DFT results

Mo(CO)₅* on a-Ta₂O₅ (4.7 OH/nm², formed via Mo(CO)₆ → Mo(CO)₅* + CO), reaction Mo(CO)5* + H2 → Mo(CO)5(H2) (which leaves the surface), in-plane cell area 1.27 nm² | rev-vdW-DF2//r²SCAN+rVV10 (remark: not checked against measurements; one patch of a glass that a learned potential made; the slab has a lower form) | energy barrier with respect to the adsorbed state: 0.71 eV | energy of the transition state with respect to the separated reactants: 0.61 eV | reaction energy with the products still adsorbed, referenced to the separated reactants: 0.24 eV | E(separated products) − E(separated reactants): 0.81 eV | energy required to desorb the gaseous product: 0.57 eV
gas-phase dissociation tBuBr → CH3CBr(CH2)CH3 + H, parent molecule: tert-butyl bromide | CCSD(T)//ωB97X-D3(BJ) (remark: not checked against measurements) | BDE at 0 K: 4.24 eV
Hf₀.₅Zr₀.₅O₂:Al (Pca2₁, 6.25% cation-site substitution, 1.56% of O sites vacant for charge balance), lattice-matched to the polar phase's (001) plane under 0% biaxial strain, own minimum-energy orientation, cation disorder from a single Hf₁₅Zr₁₅Al₂O₆₃ SQS | LDA (remark: not checked against measurements) | calculated bandgap (counting any defect levels): 3.61 eV
gas-phase ion-pair formation e⁻ + SnCl3(acac) → SnCl3⁻ + acac⁺ (rearranged) + e⁻, acac: acetylacetonato | r²SCAN-D4//ωB97X-D3(BJ) (remark: not checked against measurements) | thermodynamic threshold energy at 0 K: 7.44 eV
B4 zinc oxide, missing Zn atom, charge +1, spin 3/2, about C3v symmetry, nucleus: O with 3 Zn at 1.91 Å, 3.41 Å from the atom with the most spin | HSE | oxygen-17 hyperfine interaction tensor eigenvalue closest to zero: -1.19 MHz | ¹⁷O A-tensor eigenvalue of intermediate magnitude: -1.19 MHz | ¹⁷O HFC principal value Aii (greatest in magnitude): -18.0 MHz | core spin-polarisation contribution to A_iso(¹⁷O): 5.69 MHz
pair of neutral Zn and Br atoms in vacuum, lowest state found, impact parameter b = 0, vs. Ecm | scalar-relativistic MP2 (remark: not checked against measurements) | r_min at 1 eV: 1.768 Å | r_min at 3 eV: 1.674 Å | r_min at 10 eV: 1.498 Å | r_min at 30 eV: 1.280 Å | r_min at 100 eV: 1.018 Å | r_min at 300 eV: 0.803 Å
pair of neutral C and Sb atoms in vacuum, lowest-lying state found, taken as positive with the positive pole at Sb | scalar-relativistic r²SCAN | electric dipole moment μ(r = 0.5 Å): 3.02 D | electric dipole moment μ(r = 0.6 Å): 3.04 D | electric dipole moment μ(r = 0.7 Å): 2.76 D | electric dipole moment μ(r = 0.8 Å): -1.68 D | electric dipole moment μ(r = 0.9 Å): -1.41 D | electric dipole moment μ(r = 1 Å): 0.19 D
argutite (germanium dioxide), P incorporated on the Ge sublattice, charge state +1, free-carrier scattering neglected, defect concentration 1 × 10²⁰ cm⁻³, directionally averaged | HSE06 (partly with r²SCAN force constants) + T-matrix and Boltzmann transport (remark: the same calculation in r2SCAN missed its lab check on dopants that give free carriers; the defect's scattering is probably a little low) | lattice contribution to the thermal conductivity at 200 K: 76.8 W m⁻¹ K⁻¹ | lattice contribution to the thermal conductivity at 400 K: 33.1 W m⁻¹ K⁻¹ | lattice contribution to the thermal conductivity at 600 K: 21.4 W m⁻¹ K⁻¹
In3AlAs4 (P-43m), interstitial C, an ordered alloy | DD-RSH-CAM (remark: a lower state may be missing; spin-orbit coupling matters here, and is left out; this method missed its lab check) | transition level ε(+/0) measured from the VBM: 0.82 eV | transition level ε(+/0) measured down from the CBM: 0.34 eV
reaction cyclo[C(CH2CH3)(Si)CHCHCHCH]* → (EtCp)* + Si* on Ni/Si-terminated NiSi(111) | harmonic transition-state theory on rev-vdW-DF2 (remark: this method missed its lab check on barriers) | log10 of the forward rate constant in s⁻¹ at 200 °C: 10.4 | log10 of the forward rate constant in s⁻¹ at 300 °C: 11.1 | log10 of the forward rate constant in s⁻¹ at 400 °C: 11.5 | log10(k_rev/s⁻¹) at 300 °C, per site at unit coverages: 4.2
the gas-phase dissociative ionization e⁻ + BH(NH2)2 → BH(NH2)⁺ + NH2 + 2 e⁻ | ωB97M-V//ωB97X-D3(BJ) (remark: not checked against measurements) | thermodynamic threshold energy at 0 K: 12.36 eV
reaction SiCH3* → CH3* + Si* on Si-terminated tetragonal WSi2(112) | rev-vdW-DF2 | length of the breaking C-Si bond in the transition state: 2.09 Å | magnitude of the imaginary frequency at the transition state in the rigid-slab approximation: 165 cm^-1 | net charge on the adsorbate at the saddle point (Bader partitioning): -0.10 e | ZPE(TS) − ZPE(reactant state): -0.06 eV
slab model of the orthorhombic Pca21 HfO₂ (100) surface (free-standing, 6 cation layers), c as the polar axis, uptake of 2 HCl per surface in a 25 Å² cell | r²SCAN+rVV10 (remark: not checked against measurements) | interlayer spacing between cation layers 1 and 2 (numbered from the surface, averaged over both faces): 2.637 Å | interlayer spacing between cation layers 2 and 3 (numbered from the surface, averaged over both faces): 2.620 Å | interlayer spacing between cation layers 3 and 4 (numbered from the surface, averaged over both faces): 2.617 Å
gaseous TaO2(OH), name: hydroxodioxotantalum | binary-encounter-Bethe (BEB) theory on Hartree-Fock orbitals with an ωB97M-V threshold (remark: not checked against measurements; Hartree-Fock's electronic state may differ from DFT's) | total electron-impact ionization cross section Q_ion(100 eV): 8.65 Å² | total electron-impact ionization cross section Q_ion(200 eV): 7.42 Å² | total electron-impact ionization cross section Q_ion(500 eV): 4.64 Å² | total electron-impact ionization cross section Q_ion(1000 eV): 2.89 Å²
one Ru interstitial in organosilicate glass (SiCOH) with one CH3 per Si, defect charge 0, ensemble average over cells | PBEsol on r²SCAN geometries (remark: not checked against measurements; the glass is a bond-switching model; a saddle is unconfirmed; a lower path may be missing; an electronic state is unsure) | barrier to diffuse 10 Å from its lowest-energy site: 3.27 eV
reaction RhCl₂(NH₂)(g) + e⁻ → RhCl(NH₂)(g) + Cl⁻(g) | CCSD(T)//ωB97X-D3(BJ) (remark: not checked against measurements; some of this molecule's thresholds have a large triples correction; a ground state's spin is unsure) | thermodynamic threshold energy at 0 K: -0.59 eV